K4MgAs2 [R-3m] | r2SCAN+rVV10 | heat of formation: -0.54 eV/atom
In2MgTl [P4/mmm] | DFT (PBEsol) | heat of formation: -0.04 eV/atom
Al3Ca4Ga3O12Te [P-43n] | r2SCAN meta-GGA | heat of formation: -2.80 eV/atom
ClNaOPb [P4/nmm] | r2SCAN+rVV10 | heat of formation: -1.62 eV/atom
N2PTl [I-42d] | r2SCAN+rVV10 | heat of formation: -0.24 eV/atom
Mo3Sb [Pm-3n] | DFT (PBE) | heat of formation: 0.12 eV/atom
NaGaI4 [I-4] | r2SCAN+rVV10 | heat of formation: -0.84 eV/atom
NaZr2CO2 [P-3m1] | DFT (PBEsol) | heat of formation: -2.12 eV/atom